## monoclinic hafnium dioxide, complex formed by sulfur on the oxygen site and tungsten on the hafnium site, charge 0, spin 1, on the O site with 3 Hf at a mean 2.08 Å, about C1 symmetry, nucleus: Hf with 6 O at 2.03 to 2.25 Å and 1 S at 2.53 Å, 3.49 Å from the atom with the most spin
r2SCAN on HSE06 geometries results
remark: hardly checked against measurements for such a metal; the isotropic part lacks core polarization
Hf-177 isotropic HFCC: 16.0 MHz
axial part (A∥ − A_iso)/2 of the ¹⁷⁷Hf hyperfine tensor: 0.63 MHz